Simulation summary

CuNpS₂ in P2₁/c / PBEsol / ΔHf: -0.9 eV/atom
VHfSi in P4/nmm / r2SCAN / ΔHf: -0.8 eV/atom
In₄SbAs₃Ge₄S₄ in R3m / PET-OMat-S (machine-learned potential) / ΔHf: -0.1 eV/atom
Sn₄GeSi₇ in P3m1 / PBEsol / ΔHf: 0.2 eV/atom
AuTiF₆ in Fm3̄m / PET-MAD-S 1.6 (machine-learned potential) / ΔHf: -2.5 eV/atom
ordered VPtSe₂.₅Te₁.₅ in P3m1 / LDA (remark: doubtful: it includes the strain energy of another functional's geometry) / ΔHf: -0.3 eV/atom
Pt₂ZrSSe₅ in P3m1 / PET-MAD-S 1.6 (machine-learned potential) (remark: doubtful: it includes the strain energy of another functional's geometry) / ΔHf: -0.8 eV/atom
Sn₂Pd₉Hf in P4/mmm / SCAN (remark: doubtful: it includes the strain energy of another functional's geometry) / ΔHf: -0.7 eV/atom